DFT results

Formula & Symmetry & System & Functional & Remark & Result \\
\hline
Sn₂CdZnBa₄ & R3̄m, rhombohedral & - & PBE & - & volume 38 Å3/atom \\
ZrSnTe4 & - & sheet, +1.6% biaxial strain in its plane & PBE & - & work function Φ 5.4 eV \\
BiTeF & P6₃mc, hexagonal & - & r2SCAN & doubtful: it includes the strain energy of another functional's geometry & heat of formation -1.2 eV atom⁻¹ \\
TiSnPb₂S₆ & Pmm2, orthorhombic & - & rVV10 & - & computed electronic band gap 0.0 eV \\